Simulation summary

Within HSE06 on r2SCAN geometries, the double Shockley stacking fault (6,2) on (0001) in SiC in P63mc (4H polytype, Zhdanov numbers counted towards the Si face, under 2% tensile biaxial strain in the plane, repeated every 50 Å) (remark: not checked against measurements) is found to have a calculated band-gap shrinkage of 0.678 eV, a valence band maximum relative to that of the perfect crystal of 0.013 eV, an E_CBM − E_CBM(perfect crystal) of -0.665 eV and a calculated band gap of the unfaulted crystal of 3.056 eV.